Computed values

| formula | space group | functional | formation enthalpy [eV atom⁻¹] |
|---|---|---|---|
| GaB2P3 | P3m1 | HSE06 hybrid DFT | -0.2 |
| RbNaO | R-3m | HSE06 hybrid DFT | -1.0 |